Computed values

MgSn2 in C2/c, No. 15 by r2SCAN meta-GGA -> N(E) within ~0.2 eV of E_F 0.431 states/eV per atom, unscreened plasma energy averaged over polarisation directions 7.096 eV, product of resistivity and electron mean free path, averaged over directions 10.44 10⁻¹⁶ Ω m²
Zr2VAl3 in R-3m, -1.2% uniaxial strain along [0001] by PET-OMat-S (machine-learned potential) -> lowest ω_opt(Γ) (< 0 if imaginary) 117.3 cm⁻¹
NaCu2PSe4 in I-42m, No. 121 by WC -> average volume per atom 22.1 Å^3/atom
yttrium indium oxide in Pnma, No. 62, biaxially strained by +1.5% in the (001) plane by CHGNet 0.3.0+D3(BJ) (machine-learned potential) -> lowest ω_opt(Γ) (< 0 if imaginary) 62.51 cm⁻¹
Ga3AlP3Sb in Amm2, No. 38 by r2SCAN+D3(BJ) -> computed band gap 0.52 eV
Au2CuSn in P4/mmm by HISS+SOC -> N(E) within ~0.2 eV of E_F 0.245 states/eV per atom, mean Fermi speed 12.55 10⁵ m/s
NiAuIn in Imma, No. 74, ε_[010] = +3%, uniaxial by HSE06 hybrid DFT -> N(E) within ~0.2 eV of E_F 0.312 states/eV per atom, total energy per atom referenced to zero strain 3.851 meV/atom, uniaxial tensile stress (negative in compression) 2.247 GPa
B7P2Bi3Sb2 in R3m, No. 160 by PBEsol0 -> average volume per atom 16.7 Å^3/atom